DFT results

With r2SCAN+rVV10, we obtain for the etch step *MoO2F + *F → MoO2F2(g) (the Mo is an adatom, and takes F from the terrace) on Mo(110) with 3.6×10¹⁴ cm⁻² F adsorbed on the terrace (cell area 1.12 nm²) a Mo-F distance at the transition state (a bond that the reaction forms) of 2.68 Å, a Mo-F distance at the transition state (a bond that the reaction breaks, shortest of 3) of 2.00 Å, a Mo-F distance at the transition state (a bond that the reaction breaks, longest of 3) of 3.25 Å and a lower bound on the transition state's imaginary frequency of 185 cm-1. With r2SCAN+rVV10, we obtain for the reaction MoF6 → MoF5* + F* on bare ruthenium(0001) (supercell area of 1.01 nm²) a Mo-F distance at the transition state (a bond that the reaction breaks) of 2.20 Å, a lower bound on the transition state's imaginary frequency of 60 cm-1 and a zero-point correction to the transition-state energy (relative to the separated reactants) of -0.02 eV.